Simulation summary

[r²SCAN] ZrMoSi (Pnma), (100) surface, ending in Si over Mo: E_vac − EF = 4.7 eV
[r²SCAN] Sc2Mg2CuAu2Zn (#115), (001)-oriented surface, terminated by half a plane of AuZn, with ScMg beneath: E_vac − EF = 4.1 eV
[r²SCAN] CuIr2O6 (#136), (001)-oriented surface, terminated by half a plane of CuO2, with IrO2 beneath: E_vac − EF = 5.6 eV
[r²SCAN] CoRh2Se4 (#12), (100)-oriented surface, terminated by 2 Se, with Rh beneath: E_vac − EF = 5.9 eV
[r²SCAN] Mg2FeIr5B2 (#127), (310)-oriented surface, Fe2Ir2B2-terminated, with Mg beneath: E_vac − EF = 4.7 eV
[r²SCAN] Ca3Au (#62), (100)-oriented surface, terminated by 2 Ca, with Au beneath: E_vac − EF = 2.8 eV
[r²SCAN] MnFe3B4 (#6), (001)-oriented surface, Fe-terminated, with B, B and Mn beneath: E_vac − EF = 3.7 eV
[r²SCAN] Rb3Au7 (Cmmm), (010) surface, ending in Rb over 2 Au: E_vac − EF = 2.8 eV
[r²SCAN] Ti4P3 (#220), (100)-oriented surface, terminated by half a plane of P, with 2 Ti beneath: E_vac − EF = 4.2 eV
[r²SCAN] Fe13Ge3 (Pm-3m), (110) surface, ending in Fe7Ge over Fe6Ge2: E_vac − EF = 4.7 eV
[r²SCAN] HoNiB4 (#139), (110)-oriented surface, B-terminated, with Ni beneath: E_vac − EF = 5.0 eV
[r²SCAN] Hf2S3 (#9), (33-1)-oriented surface, Hf2S3-terminated, with Hf2S3 beneath: E_vac − EF = 4.4 eV
[r²SCAN] Ba3Ru2O7 (I4/mmm), (103) surface, ending in O over Ba and RuO: E_vac − EF = 2.5 eV
[r²SCAN+rVV10] SrPdSb2 (#63), (001)-oriented surface, SrPdSb2-terminated, with SrPdSb2 beneath: E_vac − EF = 4.0 eV
[r²SCAN] NdCr4Al8 (#139), (110)-oriented surface, NdCr2-terminated, with 2 Al beneath: E_vac − EF = 3.6 eV
[r²SCAN] BaCa2Mg9 (#166), (0001)-oriented surface, terminated by 3 Mg, with BaMg2 beneath: E_vac − EF = 3.9 eV